Simulation summary

We ran rev-vdW-DF2 on the (110) facet of HfZrAg in I4mm, no. 107 (11.3 Å film) and found that its work function φ is 3.99 eV. We ran DFT (PBEsol) on the (101) facet of Al₈Si in I4/mmm, no. 139 (14.4 Å film) and found that its work function φ is 4.19 eV. We ran DFT (PBEsol) on the (10-10) facet of HfNbCSn in P6₃mc, no. 186 (8.4 Å film) and found that its work function φ is 3.83 eV. When the (100) facet of SrMg₂Rh₂ in P4/mbm, no. 127 (3.9 Å film) is calculated with optB88-vdW, the work function φ is 2.59 eV. When the (100) facet of ScIrGa in Pnma, no. 62 (12.6 Å film) is calculated with r2SCAN+rVV10, the work function φ is 3.22 eV. We ran r2SCAN+SOC on the (110) facet of LaZnSi in I4₁md, no. 109 (4.5 Å film) and found that its work function φ is 3.11 eV. We ran HSE06 hybrid DFT on a slab model of the (100) surface of ScNiC₂ (about 8 Å thick) and found that its work function φ is 3.66 eV. When the (10-10) surface of Y3PtPd2In3 in P-62m (13.1 Å film) is calculated with DFT (PBEsol), the work function φ is 3.49 eV.